According to r2SCAN, NaLiTlF5 in C2/c has an electron effective mass m* of 0.86 m0.